Computed values

We ran r²SCAN on Cl-doped Σ9 (114)[1-10] symmetric tilt grain boundary in bcc W (interstitial site of lowest energy, 1 impurity atom per 0.85 nm²) (remark: this method missed its lab check) and found that its solute segregation energy, referenced to a substitutional site in bulk W (negative values favour segregation) is -3.21 eV.